DFT results

Compound	Symmetry	Theory	Calculated electronic band gap [eV]	lab value
orthorhombic YBS3	Pna2_1, orthorhombic	HSEsol	3.18	-
orthorhombic Ta2BaO6	Amm2, orthorhombic	G0W0 with spin-orbit coupling	4.15	Ta2BaO6 (orthorhombic): band gap 4.1 eV
orthorhombic TiNF	Imma, orthorhombic	r2SCAN+rVV10	1.32	-
LaBi	Fm-3m	HSE06	0.00	band gap 0 eV (NaCl type, a metal, no gap)
tetragonal InNaSe2	I-42d, tetragonal	r2SCANh	2.51	-
orthorhombic In2Te3	Imm2, orthorhombic	HSE06	0.91	In2Te3 (F-43m): band gap 1.0 eV (298 K)
monoclinic Hg2CsCl5	C2/m, monoclinic	r2SCAN+rVV10	2.74	-
Ba2HgO2I2	C2/m	r2SCAN	3.58	-
orthorhombic Cs4Sb2Br3Cl9	Cmm2, orthorhombic	HSEsol	0.61	-
ScHBrCl	P63mc	DD-RSH-CAM with spin-orbit coupling	4.77	-
tetragonal TlS	I4/mcm, tetragonal	HSE06	1.07	band gap 0.9 eV
tetragonal Mo2FeCaO8	I-4, tetragonal	r2SCAN	0.76	-
cubic BiAcBa2O6	Fm-3m, cubic	HSE06	3.61	-
cubic TaKO3	Pm-3m, cubic	an optimally tuned hybrid with spin-orbit coupling	3.94	band gap 3.5 eV (perovskite, approximate)
trigonal ZrCs2F6	P-3m1, trigonal	DD-r2SCANH with spin-orbit coupling	12.55	-
tetragonal TiHfPb2O6	P4mm, tetragonal	r2SCANh	2.78	-
Lu2PtSi	Amm2	r2SCAN	0.00	-
orthorhombic InScCa2Se4	Cmmm, orthorhombic	HSE06	1.06	-
orthorhombic LaAsS	Pnma, orthorhombic	HSE06	0.00	-
orthorhombic Rb2SiO3	Cmcm, orthorhombic	HSE06	5.09	-
trigonal Ti5Se4S2Cl8	P3, trigonal	HSE06	0.43	-
pyrite-structured FeO2	-	r2SCAN	0.25	-
cubic Co2FeHf	Fm-3m, cubic	r2SCAN	0.00	-
stannite Cu2HgGeTe4	I-42m	HSE06	0.37	-
hexagonal PdCsF3	P6_3/mmc, hexagonal	HSE06	3.75	-
Li2NiH6	Fm-3m	HSE06	3.26	-
tetragonal Cs2SbCl6	I4_1/amd, tetragonal	HSEsol	0.86	-
monoclinic NaAsSeS	Cc, monoclinic	HSE06	1.69	-
NaTlIn2Se4	P-6m2	HSE06	1.13	-
monoclinic Fe3CuO6	Cm, monoclinic	HSE06	1.45	-
tetragonal CdKAs	P4/nmm, tetragonal	HSE06	0.88	-
ilmenite SnMgO3	-	r2SCANh	4.49	SnMgO3 (phase not stated): optical gap 3.38 eV (film, direct allowed, spray-deposited from 1:1 Mg:Sn solution, annealed at 500 C, Tauc plot)